Calculated properties

compound; case; theory; remark; height-matched single-line IR intensity gained per simulation cell [km/mol]
amorphous SiO2 surface carrying 4.1 × 10¹⁴ OH/cm²; "gain peak (mostly the O-H stretch of OH bonded to Si; the higher in wavenumber of 2 such) in the infrared difference spectrum (after less before, reacting groups only, field normal to the surface, 20 cm-1 line width) of the step O-H* + O-Ru(C5H5)* → (O)2Ru* + CpH (earlier: RuCp2 binds at O-H and loses Cp as CpH), lateral cell size 1.5 nm²"; r2SCAN+rVV10; "not checked against measurements; one small patch, and a learned potential made the glass; the product may have lower forms"; 10